formula	system	functional	remark	result
step Ir(acac)3* → Ir(CH3C(O)CC(CH3)O)(acac)2* + H* on the (111) face of iridium precovered by 11.2 Al atoms per nm²	1.61 nm² cell, acac: acetylacetonate	harmonic transition-state theory on r2SCAN+rVV10//rev-vdW-DF2	the same calculation in rev-vdW-DF2 missed its lab check on clean surfaces' barriers; the surface itself rearranges; the layer rearranges into a higher form than its reference, and a lower one may exist; the search may have missed a lower arrangement of the layer; may be too fast, as any rise to the separated fragments isn't counted	log10(k1/s⁻¹), forward step, T = 200 °C -0.1; log10(k1/s⁻¹), forward step, T = 300 °C 2.2; log10(k1/s⁻¹), forward step, T = 400 °C 3.9; log₁₀ of the surface reaction probability per collision from the gas phase at 300 °C 0.0
aqueous-phase scission of the germanium–oxygen bond in Ge(OGeH3)(OH)2-OGeH3 (a molecular model for GeO2) by H3PO4	associative pathway, 3 additional explicit waters, etchant concentration 1 mol/L	B3LYP-D4/C-PCM	this method missed its lab check	Gibbs free energy increase at 25 °C between the two points that define the ωB97M-V barrier 21.8 kJ/mol
reaction SiH3CH3* → SiH2CH3* + H* on Si-terminated CoSi2(111) precovered with 1.3 iPr-amd per nm²	1.49 nm² cell, iPr-amd: N,N'-diisopropylacetamidinate	RPBE//rev-vdW-DF2	-	reverse activation energy relative to the separately adsorbed products 1.44 eV; transition-state energy relative to the gas-phase reactant 1.83 eV
bare GaN(10-10)	band of the rock of CH3 bonded to Si (the highest in wavenumber of 3 such; 3 modes per cell) at the reacting site after the step SiMe3(NMe2) → SiMe3* + NMe2*, cell area 1.0 nm²	DFT (PBEsol)	not checked against measurements; the product may have lower forms; rough, from few k-points	IR intensity per cell summed over both in-plane directions 520 km/mol
alpha-quartz SiO2	S–F complex (S_O–F_i), charge 0, spin 1/2, about C1 symmetry, nucleus: S with 1 Si at 2.09 Å, part of the defect and with the most spin	HSE06 hybrid DFT	-	³³S quadrupolar coupling constant CQ -39.4 MHz; quadrupole asymmetry parameter 0.79; site spin magnetisation (Voronoi-cell integration) 0.829 electrons; s-orbital spin population in the atom's PAW sphere 0.016 electrons; PAW-sphere p spin population of the atom 0.514 electrons; d-orbital spin population in the atom's PAW sphere 0.002 electrons
reaction AlH3(N(CH3)3)* → AlH2(N(CH3)3)* + H* on Al-terminated θ-CuAl2(001) precovered with 1.1 hfac per nm²	1.83 nm² cell, hfac: hexafluoroacetylacetonate	harmonic transition-state theory on rev-vdW-DF2	this method missed its lab check on clean surfaces' barriers; may be too fast, as any rise to the separated fragments isn't counted	log10(k1/s⁻¹), forward step, T = 200 °C 9.3; log10(k1/s⁻¹), forward step, T = 300 °C 10.0; log10(k1/s⁻¹), forward step, T = 400 °C 10.5; base-10 logarithm of the reaction probability per incident gas molecule at 300 °C, if not blocked by the layer 0.0
4H-SiC	interstitial Ti atom (Ti_i), 4H polytype, charge +2, 2 unpaired electrons, no free-carrier scattering, 1e20 defects/cm³	HSE06 (partly with r2SCAN force constants) + T-matrix and Boltzmann transport	the same calculation in r2SCAN missed its lab check on dopants that give free carriers; the defect's scattering is probably a little low; leaves out scattering by the defect's spin or reorientation; from a small supercell, whose images affect the defect strongly	lattice thermal conductivity perpendicular to the c axis at room temperature 244 W/m·K; κL ∥ c at room temperature 207 W/m·K
one Co atom on free-standing pristine monolayer 1T-ZrS2	-	rev-vdW-DF2 on r2SCAN+rVV10 geometries	not checked against measurements; assumes that the spin changes freely	penetration barrier through the sheet from the most stable site 2.07 eV